First-principles data

vdW-DF predicts that AlGeSi6 in No. 146 (constrained to the SnGeSi6 lattice) has a density of states within about 0.2 eV of the Fermi energy of 0.260 states/eV per atom.